- CH₄ on the Mo/Si-terminated (110) surface of tetragonal MoSi₂: detailed balance with unit sticking on rev-vdW-DF2 (remark: this method missed its lab check on binding energies) log10 of the desorption rate constant in s⁻¹ (200 °C) 11.4, log10 of the desorption rate constant in s⁻¹ (300 °C) 11.7, log10 of the desorption rate constant in s⁻¹ (400 °C) 11.9
- AlH3(N(CH3)3) adsorbed on Al-terminated γ-TiAl(110): detailed balance with unit sticking on r2SCAN+rVV10//rev-vdW-DF2 (remark: the same calculation in rev-vdW-DF2 missed its lab check on binding energies; the slab's lower magnetic state isn't used) log10 of the desorption rate constant in s⁻¹ (200 °C) -4.6, log10 of the desorption rate constant in s⁻¹ (300 °C) -0.8, log10 of the desorption rate constant in s⁻¹ (400 °C) 1.9